First-principles data

Mn2FeGe3 (Cmmm) by r2SCAN → volume 14.9 Å³ per atom